First-principles data

CaCoNiGe2 (#119), point defect Ir_Co, 1 of 5 replaced
functional: HISS
DOS near E_F (about ±0.4 eV): 0.288 states/eV per atom
spin polarization near the Fermi level: 17.10 %
total magnetic moment per cell: 7.345 Bohr magnetons
largest single-site spin moment (m_max): 1.759 Bohr magnetons

MgLa2Zn3In4 (#115), neutral point defect Zn_In (site 1 of 3), 30-atom supercell
functional: HSE06
DOS near E_F (about ±0.4 eV): 0.295 states/eV per atom

La2Rh4AgAs3 (#115)
functional: r²SCAN
DOS near E_F (about ±0.4 eV): 0.515 states/eV per atom

Y6AlTe2 (P-62m), (10-10) surface, 7.1 Å film
functional: PBEsol
DOS near E_F (about ±0.2 eV): 1.319 states/eV per atom

RbBr2Cl (#2), point defect Se_Br (4-fold site), 1 of 12 replaced
functional: r²SCAN+SOC
remark: doubtful
computed maximum gap around the Fermi energy: 0.909 eV

Ni2Ge (#194), point defect Fe_Ge, 1 of 12 replaced
functional: r²SCAN
energy of substitution: 0.89 eV

V2Ni13 (P-1), (010) surface, 11.4 Å film
functional: r²SCAN
DOS near E_F (about ±0.2 eV): 1.341 states/eV per atom

Zr2CrIr2CuAl2 (#115), neutral point defect Cu_Ir (site 1 of 2), 32-atom supercell, elemental reference states
functional: r²SCAN+rVV10
remark: doubtful: it includes the strain energy of another functional's geometry
formation energy: 2.07 eV

Ba2Ag4SnAs3 (#115)
functional: r²SCAN
remark: doubtful
DOS near E_F (about ±0.4 eV): 0.327 states/eV per atom

Cr4Ga (I4/m)
functional: HSE06
DOS near E_F (about ±0.2 eV): 0.478 states/eV per atom

Nb7AlB6 (#5), middle impurity pair
functional: HSE06
remark: doubtful: it includes the strain energy of another functional's geometry
pair association energy (negative favors association): -0.638 eV

MgBeSi2As4 (#82), point defect In_Si (site 2 of 2), 1 of 10 replaced
functional: r²SCAN
energy of substitution: 0.29 eV

CaLa2Pd (Pnma), (100) surface, 11.1 Å film
functional: PBEsol
DOS near E_F (about ±0.2 eV): 1.257 states/eV per atom

SnGe5SeTe5 (Pm), Cu substituting for Sn, 1 in 4
functional: PBEsol
energy of substitution: 0.82 eV

RhGe4 (10-10) surface (#152), 3.6 Å thick
functional: HSE06
E_vac − E_F: 4.71 eV

Sc4Pt2AuAg (11-20) surface (#166), 7.0 Å thick
functional: HSE06
E_vac − E_F: 3.62 eV

Pd3Ni3AgAu2In6 (#146)
functional: r²SCAN-L
remark: doubtful: it includes the strain energy of another functional's geometry
mixing energy relative to PdNiAuIn2 and PdNiAgIn2 in the P3m1 structure: 0.695 meV/atom

MgMnF4 (001) surface (#15), 7.3 Å thick
functional: PBEsol
ionisation energy: 5.69 eV

GaAl2PSb2 (P3m1), neutral P-on-Sb antisite (next to 3 Al and 1 Ga), 54-atom cell
functional: SCAN0
computed maximum gap around the Fermi energy: 1.246 eV
computed ε(lowest unoccupied) − ε(highest occupied): 1.246 eV

Au8Ga2Sb (110) surface (#12), 7.5 Å thick
functional: PBEsol
remark: doubtful: the cells may differ in a second way, such as a distortion that only some of them made, so their differences needn't come from the stated change
surface energy γ: 0.72 J m-2

CdSbP (100) surface (#5), 4.4 Å thick
functional: r²SCAN
electron affinity: 3.45 eV

Mg3HfTi2N6 (010) surface (#12), 13.8 Å thick
functional: HSEsol
computed band-gap energy: 1.68 eV

Pt6Ni2Al, (001)-oriented slab, ca. 8 Å thick, in the ordered crystal's own setting, outermost Pt sites occupied by Ir
functional: HSE06
remark: doubtful
E_vac − E_F: 5.05 eV

Cd2STe (#122)
functional: PBEsol
elastic constant C33: 62.35 GPa
elastic constant C44: 22.97 GPa
Poisson's ratio ν_H in the Hill approximation: 0.360
longitudinal sound speed in the polycrystalline material: 3.606 km s⁻¹
v_t (polycrystal): 1.685 km s⁻¹
θ_D^el: 183.6 K